Calculated properties

r2SCAN meta-GGA run on La2Rh3Ir [#166] finished: electron occupation of the 5d subshell per iridium atom = 7.9, centroid of the occupied Ir 5d PDOS (EF = 0) = -2.54 eV
r2SCAN meta-GGA run on CaY2Ag3 [#123] finished: L* = 70, CIE a* = 9, color parameter b* = 6, CIELAB chroma C* = 11
r2SCAN meta-GGA run on V2Mo2C3 [#12] finished: bare plasma frequency ωpl = 4.22 eV, Fermi velocity vF (rms) = 3.79 ×10⁵ m/s, bulk resistivity × electron mean free path = 11.4 ×10⁻¹⁶ Ω m², minimum plasma frequency = 3.39 eV, maximum plasma energy ħω_p = 5.28 eV, ρ × λ (best axis) = 7.59 ×10⁻¹⁶ Ω m²
r2SCAN meta-GGA run on Ge3N4 (germanium nitride) [#220] finished: average QTAIM atomic volume of Ge = 8.4 Å³, average QTAIM atomic volume of N = 13.4 Å³
r2SCAN shifted to the HSE06 gap run on NaLi2CoH6 [#164] finished: zero-frequency electronic refractive index = 1.69, clamped-ion dielectric permittivity ε(∞) = 2.85, 589 nm refractive index = 1.72, long-wavelength birefringence = 0.054, birefringence at 589 nm = 0.061, Abbe number = 31
r2SCAN meta-GGA run on CsCl-type LaAg [#221] finished: imaginary part of the interband dielectric function at 0.5 eV = 28, imaginary part of the interband dielectric function at 0.75 eV = 26, imaginary part of the interband dielectric function at 1 eV = 21, imaginary part of the interband dielectric function at 1.25 eV = 18, imaginary part of the interband dielectric function at 1.5 eV = 15, imaginary part of the interband dielectric function at 2 eV = 12
r2SCAN meta-GGA run on MoNiIr [#44] finished: bare plasma frequency ωpl = 5.65 eV, Fermi velocity vF (rms) = 4.86 ×10⁵ m/s, bulk resistivity × electron mean free path = 7.89 ×10⁻¹⁶ Ω m², minimum plasma frequency = 3.74 eV, maximum plasma energy ħω_p = 7.40 eV, ρ × λ (best axis) = 4.66 ×10⁻¹⁶ Ω m²
r2SCAN meta-GGA run on Pd4AuZn3 [P4/mmm] finished: volume-specific absorption cross-section σ_abs/V of a small sphere in H₂O (400–700 nm) = 20 μm²/μm³, volume-specific absorption cross-section σ_abs/V of a small sphere in H₂O (700–1350 nm) = 5.3 μm²/μm³
r2SCAN+rVV10 run on CrPSe4 [#2] finished: nearest-neighbour P–Se distance = 2.16 Å, nearest-neighbour Cr–Se distance = 2.56 Å
r2SCAN meta-GGA run on La2ZnPtO6 [#148] finished: E_coh (SOC) = 5.59 eV atom⁻¹
r2SCAN meta-GGA run on Ti3Ta4Nb4 [#12] finished: average QTAIM atomic volume of Ti = 12.0 Å³, average QTAIM atomic volume of Ta = 20.7 Å³, average QTAIM atomic volume of Nb = 19.2 Å³
r2SCAN meta-GGA run on ZnPdGaO4 [#12] finished: largest sphere-integrated spin magnetisation = 0.54 Bohr magnetons, relative energy of the lowest-lying non-altermagnetic spin structure (lowest altermagnet taken as zero) = -26 meV per magnetic atom
r2SCAN meta-GGA run on NbNi14Cu [#123] finished: Nb magnetic moment = -0.15 Bohr magnetons
r2SCAN+rVV10 shifted to the HSE06 gap run on C18H14N2O4S [#2] finished: refractive index at 589 nm in a direction 40° from the b axis = 1.55, n(589 nm) at 19° from the a axis = 1.95, refractive index at 26° from [001] at a wavelength of 589 nm = 2.13
r2SCAN+rVV10 run on Er2H2IBr3 [P3m1] finished: density of states effective mass for electrons = 3.9 m_0, effective DOS Nc (T = 300 K) = 2e+20 per cm³, splitting between the lowest and second-lowest conduction bands = 0.18 eV, hole effective mass = 1.8 m_0, hole DOS mass mdh = 3.8 m_0, effective density of states at the valence band edge at 300 K = 1.8e+20 per cm³
r2SCAN meta-GGA run on Sc2CoIrGa4 [#38] finished: Co spin moment magnitude (with SOC) = 0.65 Bohr magnetons
r2SCAN+rVV10 run on C10H10Cl2N2Si [#2] finished: nearest-neighbour H–C distance = 1.08 Å, nearest-neighbour N–C distance = 1.33 Å, nearest-neighbour H–Si distance = 1.49 Å, nearest-neighbour Si–Cl distance = 2.26 Å
r2SCAN+rVV10 shifted to the HSE06 gap run on Rb2TbHoTe4 [#10] finished: zero-frequency electronic refractive index = 2.48, clamped-ion dielectric permittivity ε(∞) = 6.15, 589 nm refractive index = 2.78, long-wavelength birefringence = 0.154, birefringence at 589 nm = 0.282, direct absorption onset at α = 1 μm⁻¹ = 2.85 eV
r2SCAN meta-GGA run on Cu3TiS4 [#121] finished: nearest-neighbour Cu–S distance = 2.28 Å, nearest-neighbour Ti–S distance = 2.29 Å
r2SCAN meta-GGA run on La2Ni2Zn [#15] finished: bandwidth of hyperbolic dispersion = 0.00 eV, mean interband ε″ (800–2500 nm) = 47
r2SCAN+rVV10 run on Ba2LaSnSe5 [Cmc21] finished: Vzz at the La nucleus = 6.54 ×10²¹ V/m², (Vxx − Vyy)/Vzz at the La site = 0.10, La NQCC (absolute value) = 32.6 MHz, maximum lanthanum nuclear quadrupole resonance (NQR) frequency = 6.98 MHz, Vzz at the Sn nucleus = 14.4 ×10²¹ V/m², (Vxx − Vyy)/Vzz at the Sn site = 0.92
r2SCAN+U+rVV10 run on TlAg2CrCl8 [P2/m] finished: Cr NQCC (absolute value) = 10.3 MHz, maximum chromium nuclear quadrupole resonance (NQR) frequency = 5.18 MHz
r2SCAN meta-GGA run on Ba6Zn2Ga [#71] finished: average QTAIM atomic volume of Ba = 40.0 Å³, average QTAIM atomic volume of Zn = 41.5 Å³, average QTAIM atomic volume of Ga = 59.0 Å³
r2SCAN+rVV10 shifted to the HSE06 gap run on K2LaP2S7 [#14] finished: zero-frequency electronic refractive index = 2.15, clamped-ion dielectric permittivity ε(∞) = 4.64, 589 nm refractive index = 2.24, long-wavelength birefringence = 0.102, birefringence at 589 nm = 0.120, Abbe number = 18
r2SCAN+rVV10 run on C2H6Br2SSe [#14] finished: splitting of the top two valence bands = 0.00 eV
r2SCAN meta-GGA run on IrPd2Al4 [#65] finished: bulk modulus K = 164 GPa
r2SCAN+U run on MoO(PO4) [Fdd2] finished: formation enthalpy = -2.17 eV atom⁻¹
r2SCAN meta-GGA run on Ni9Al3C [#123] finished: bulk modulus K = 204 GPa
r2SCAN meta-GGA run on NbAlB4 [#71] finished: maximum ρλ over the transport axes = 15.9 ×10⁻¹⁶ Ω m²
r2SCAN meta-GGA run on La3UZr2N6 [C2/m] finished: computed band-gap energy = 0.00 eV
HSE06 hybrid DFT run on BaTiGe3O9 [P-6c2] finished: computed direct gap Eg^dir = 5.12 eV, computed SOC-corrected band gap = 5.01 eV
r2SCAN meta-GGA run on CaCo4As2 [#136] finished: formation enthalpy = -0.33 eV atom⁻¹